First-principles data

[r2SCAN] La8Co4In (C2/m): Curie temperature = 105 K, magnon bandwidth = 221 meV